| crystal | space group | system | method | remark | scalar surface stress ½ Tr f (positive if tensile) [N/m] |
|---|---|---|---|---|---|
| TlNdP2S7 | P2_1/c | (110) slab, terminated by S over TlS | r2SCAN+rVV10 | 4f levels left out | 0.2 |
| Pr3RuI3 | P2_1/m | (001) slab, terminated by 2 I over Pr | r2SCAN+rVV10 | - | 0.0 |
| ZrRhGe | Pnma | (001) surface, ending in Rh over Ge | r²SCAN | - | 2.3 |
| La2Y3Ni2 | C2/m | (001) slab, terminated by half a layer of Y over La | r²SCAN | - | 0.7 |
| epsilon-Cu3Sn | Cmcm | (110) slab, terminated by CuSn over 2 Cu, CuSn and 2 Cu | r²SCAN | - | 1.4 |
| YCuSe2 | C2/m | (100) slab, terminated by Cu over Se | r²SCAN | - | -0.1 |
| Sc4PdAgZn2 | R-3m | (0001) slab, terminated by half a layer of Ag over Sc | r²SCAN | - | 1.4 |
| gallium dibromide | Pnna | (101) slab, terminated by Ga over Br | r2SCAN+rVV10 | - | 0.0 |
| Sc2Sb | P4/nmm | (001) surface, ending in Sc over Sb | r²SCAN | - | 0.3 |
| AgAlSeS | Cc | (010) slab, terminated by AgSe over Al | r²SCAN | - | 0.5 |
| AgAu3Zn2 | Cmmm | (010) slab, terminated by Au over Zn | r²SCAN | - | 3.3 |
| zinc-blende ZnSe | F-43m | (100) surface, ending in half a plane of Zn over Se | r²SCAN | - | -0.2 |